According to DD-PBE0 on HSE06 geometries, H at an interstitial site adjacent to Ti on the Hf site in HfO$_2$ [Pca2$_1$, #29] (charge 0, spin 1/2, about C1 symmetry) (remark: the electron may be partly the host's own) has a summed spin population Σρ(H) of 0.01 electrons, a summed spin population Σρ(Hf) of 0.01 electrons, a summed spin population Σρ(O) of 0.07 electrons and a summed spin population Σρ(Ti) of 0.90 electrons.
At the RPBE level, Ru [Fm$\bar{3}$m, #225] (under a constant hydrostatic pressure of 8 GPa, in tension along [100], other stresses relaxed, stress and strain counted from the hydrostatic state) shows a tensile stress (true) at 1% extension of 3.26 GPa, a tensile stress (true) at 2.5% extension of 8.02 GPa, a tensile stress (true) at 5% extension of 16.2 GPa and a tensile stress (true) at 7.5% extension of 24.0 GPa.
At the GGA-PBEsol level, the band of the skeletal bend at C bonded to O and Ru (mixed with the skeletal bend at Ru bonded to seven C and O; the 3rd highest in wavenumber of 3 such; one mode per cell) at the reacting site before the step O-Ru(C5H5)(CO)2* + H2O → O-Ru(OH)(CO)2* + CpH (earlier: RuCpEt(CO)2 binds at O-H and loses Et as C2H6) on α-cristobalite SiO2(101) with 4.9 single silanols per nm² (1.6 nm² cell) (remark: such values missed their lab check in r2SCAN+rVV10) shows a harmonic normal-mode frequency of 447 1/cm.
According to HSE06 hybrid DFT, an oxygen divacancy in ordered Hf$_{0.5}$Zr$_{0.5}$O$_2$ [Pc, #7] (on the O site with 2 Hf + 1 Zr neighbours at a mean 2.11 Å and the O site with 2 Hf + 2 Zr neighbours at a mean 2.19 Å, net spin 1 μB at charge +3 and 0 μB at charge +2, in a metastable form at charge +3) (remark: one charge is never the lowest (negative U); the pair isn't bound at some charges; the host also self-traps holes; such barriers missed their lab check, and real ones can be far lower) has a classical h⁺ capture barrier (CCD curve crossing, q$_{initial}$ = +2) of 1.77 eV and a hole capture barrier from Marcus theory (initial charge state +2) of 1.66 eV.
At the r2SCAN+rVV10 level, anatase TiO2 with 1 Zn for Ti and 1 W for Ti in 16 formula units (lowest arrangement found, stress-free) (remark: this method missed its lab check; these methods wrongly put other TiO2 phases below rutile) shows an energy with the rutile phase taken as zero of 33.2 meV per formula unit.
According to r2SCAN ΔSCF on r2SCAN+rVV10 geometries, a C atom (bonded to 3 H and N; one of 6 alike) of intact adsorbed ZrCp(NMe2)3 on hydroxylated monoclinic ZrO$_2$($\bar{1}$11) surface (4.5 bridging OH/nm²) (coverage 0.75 per nm²) (remark: its lab check passed, but had no case like this; partly dissociated, with a bond stretched by over 18%; a bond of the surface opens) has a BE(C 1s) relative to E$_{vac}$ of the surface prior to adsorption (single-line experimental calibration) of 289.67 eV.
According to RPBE//rev-vdW-DF2, CH$_2$CO adsorbed on the Ir(100) surface (remark: the same calculation in rev-vdW-DF2 missed its lab check) has a surface binding energy of the adsorbate, E$_b$ (negative if bound) of -1.35 eV and a formation energy E$_f$ with respect to gaseous CH$_4$, H$_2$O and H$_2$ of 2.60 eV.
At the r2SCAN-D4//ωB97X-D3(BJ) level, gas-phase Ni(acac)2 + NH$_2$ -> Ni(CH$_3$C(O)CHC(CH$_2$)O)(acac) + NH$_3$ (acac: acetylacetonate) (remark: the same calculation in ωB97M-V missed its lab check on transition metals' reaction enthalpies; a ground state's spin is unsure) shows an enthalpy of reaction at 298 K of -60.6 kJ mol⁻¹.
At the HSE06 hybrid DFT level, wurtzite ZnO doped with Na on 8.33% of cation sites and charge-compensated by vacancies on 4.17% of the O sites (stress-free, one quasi-random Zn44Na4O46 cell) (remark: this method missed its lab check) shows a calculated bandgap energy (counting any defect levels) of 2.3 eV.
According to collision theory for hard spheres 5 Å across, the gas-phase ligand exchange GaH2(C2H5) + BH3 → GaH3 + BH2CH2CH3 (remark: not checked against measurements; no saddle was found, and the real rate may be far lower) has a base-10 logarithm of an upper limit to the limiting high-pressure rate constant k$_∞$ in cm³ molecule⁻¹ s⁻¹ at 100 °C of -9.2, a base-10 logarithm of an upper limit to the limiting high-pressure rate constant k$_∞$ in cm³ molecule⁻¹ s⁻¹ at 200 °C of -9.1, a base-10 logarithm of an upper limit to the limiting high-pressure rate constant k$_∞$ in cm³ molecule⁻¹ s⁻¹ at 300 °C of -9.1 and a base-10 logarithm of an upper limit to the limiting high-pressure rate constant k$_∞$ in cm³ molecule⁻¹ s⁻¹ at 400 °C of -9.1.
At the r2SCAN on HSE06 geometries level, Cu on Zn's site next to Li on Zn's site in wurtzite ZnO [P63mc] (charge -1, spin 1/2, about Cs symmetry, nucleus: Zn with 4 O at 1.97 to 1.98 Å, 3.25 Å from the atom with the most spin, mean of 2 alike) (remark: the isotropic part lacks core polarization) shows a ⁶⁷Zn Fermi contact parameter a of 0.48 MHz and an axial hyperfine parameter b(⁶⁷Zn) (where A∥ = a + 2b) of 0.56 MHz.
At the RPBE level, a Si dangling bond (backed by three C) near the interface of SiO2 on the polar faces of 4H-SiC (model 3) (0.6 Å into the 4H-SiC from interface 1, the Si face, (0001), of 4H-SiC against SiO2, total charge 0, reaction: Si• + HF → Si-F + H) (remark: one path at one site in one model; the released atom ends up bonded, not free; not checked against measurements) shows an initial-state energy relative to the isolated neutral dangling bond and gas-phase HF of 0.11 eV, a transition-state energy relative to the isolated neutral dangling bond and gas-phase HF of 1.22 eV and a formation energy of the final state from the neutral dangling bond and gas-phase HF of -2.11 eV.
According to transition-state theory on r2SCAN+rVV10, the reaction NH3(g) + C2H5* → NH2* + C2H6(g) (exchange with a surface group; the molecule's H atom bonds to the surface group's C atom, and the rest of the molecule stays on the surface) at a surface In atom on otherwise clean InN(11-20) (a neighbouring N bears H, 1.40 nm² cell) (remark: not checked against measurements; the barrier may be largely the molecule's release from another site) has a log rate (base 10, s⁻¹ per free site) with the gas at 1 Torr as the initial state, at 550 °C of 1.9, a log rate (base 10, s⁻¹ per free site) with the gas at 1 Torr as the initial state, at 700 °C of 2.0, a lg(k/s⁻¹), adsorbed state → TS, at 400 °C of 1.0, a lg(k/s⁻¹), adsorbed state → TS, at 550 °C of 3.2 and a lg(k/s⁻¹), adsorbed state → TS, at 700 °C of 4.7.
According to r2SCAN+rVV10, Pt(MeCp)Me3 adsorbed on a free monolayer of WS2 (coverage 0.72 per nm², intact) has a shortest adsorbate-surface H(ads)···S(surf) contact (non-bonded) of 2.83 Å.
According to r2SCAN+rVV10//rev-vdW-DF2, PO adsorbed on the Rh(100) surface (remark: the same calculation in rev-vdW-DF2 missed its lab check) has a formation energy E$_f$ with respect to gaseous H$_2$O, PH$_3$ and H$_2$ of -2.98 eV.
According to LAK on r2SCAN geometries, an H atom (of a hydroxyl; nearest O at 0.972 and 2.41 Å; its O has Zn at 2.08 Å (which has 4 O), In at 2.17 Å (6 O), Zn at 2.21 Å (6 O)) at interstitial H (charge +1; as a hydroxyl; nearest metals Zn at 2.5 Å, In at 2.6 Å, Zn at 2.7 Å, Ga at 2.9 Å and Zn at 2.9 Å) in amorphous oxide with a metal composition of In:Ga:Zn = 2:1:1 (remark: such values missed their lab check, which had only other elements; a learned potential made the glass; includes a lasting rearrangement of the glass) has a ²H quadrupole coupling constant C_Q of 0.283 MHz and an electric field gradient asymmetry parameter of 0.06.
According to HSE06 hybrid DFT, a near-interface O vacancy complexed with 2 H atoms at Si$_4$O$_5$N$_2$/Si(001) (1.5 Å into the amorphous Si4O5N2 from interface 1) (remark: one site in one model; not checked against measurements) has a binding energy (positive if bound) relative to 2 separate atoms of interstitial H 4.3 Å into the amorphous Si4O5N2 (Fermi level at the VBM of Si) of 1.36 eV, a binding energy (positive if bound) relative to 2 separate atoms of interstitial H 4.3 Å into the amorphous Si4O5N2 (Fermi level at mid-gap of Si) of 2.49 eV and a binding energy (positive if bound) relative to 2 separate atoms of interstitial H 4.3 Å into the amorphous Si4O5N2 (Fermi level at the CBM of Si) of 1.73 eV.
At the r2SCAN meta-GGA level, Fe_Si at the C-core 90° Shockley partial in the basal plane of SiC [P6$_3$mc, #186] (4H polytype, Burgers vector 1/3⟨1-100⟩, line along ⟨11-20⟩, glide plane (0001), core structure: glide set, with the double-period reconstruction, one defect per 12.3 Å of line) (remark: this method missed its lab check in Si) shows a segregation energy from the bulk (charge state -1) to the dislocation core (charge state 0), Fermi level at mid-gap, sign chosen so that positive means attraction of 0.85 eV, a segregation energy to the dislocation for charge state 0, sign chosen so that positive means attraction of 1.31 eV, a segregation energy to the dislocation for charge state -1, sign chosen so that positive means attraction of 0.77 eV and a segregation energy to the dislocation for charge state -2, sign chosen so that positive means attraction of 0.93 eV.
At the r2SCAN+rVV10 level, HfCp(NMe2)3 adsorbed on hydroxylated β-Ga2O3(010), with 5.8 terminal OH and 5.8 bridging OH per nm² (coverage 0.73 per nm², intact) (remark: at best metastable, as a reacted form is lower in r2SCAN+rVV10) shows a net Bader charge of the adsorbate of 0.08 e and a change in vacuum level on adsorption of -0.58 eV.
At the HSE06 (relaxed in HSE06) level, Cl interstitial in low-density amorphous InGaZnO$_4$ (4.75 g/cm³) (at a site where it rests at charge -1 as a chloride ion, with Cl bonded to Zn at 2.31 Å, Zn at 2.41 Å, Fermi level at the conduction band minimum, against ½Cl2) (remark: a learned potential made the glass; not checked against measurements; one site in one model) shows a ΔE$_f$ (charge -1) of -2.16 eV.
According to PBE0-D3(BJ) on a saddle from the learned potential OrbMol-v2, the metathesis reaction RhH$_2$Cl + BH$_3$ → RhH$_3$ + BH$_2$Cl in the gas phase (remark: not checked against measurements; DFT didn't confirm this saddle) has a singlet TS electronic energy with respect to the isolated reactants of -122.9 kJ mol⁻¹.
According to r2SCAN+rVV10 with HSE06 band edges + a hydrogenic model with r2SCAN's band mass, Ba on Bi's site in BiSbTe3 [P2/m] (an ordered alloy) (remark: an unsure finite-size correction; spin-orbit coupling matters here, and is left out; this method missed its lab check) has a (1-/0) level relative to the valence band maximum of 0.00 eV and a (1-/0) level's depth below the conduction band minimum of 0.60 eV.
According to r2SCAN+rVV10, the removal of one surface atom as Ni(g) on S-adsorbed NiSi(010) (7.1 atoms/nm² on the bare surface, Pnma setting with b shortest) (1.13 nm² cell) (remark: not checked against measurements; a rebuilt layer, which a real surface needn't reach; an upper bound; the starting surface has a lower form) has an E$_{rem}$, lowest value among the sites found, any ligands sourced from the surface of 6.07 eV.
At the RPBE on r2SCAN geometries level, Ta impurity in MoN [Pnma, #62] (rich limits set by the pure elements or spontaneous vacancies, ignoring other compounds) (remark: not checked against measurements; the perfect host can distort, which makes this less sure; this route is in doubt) shows a Mo-rich equilibrium activation enthalpy of interstitial diffusion, with its most stable site as the zero of energy of 9.89 eV and a N-rich equilibrium activation enthalpy of interstitial diffusion, with its most stable site as the zero of energy of 10.33 eV.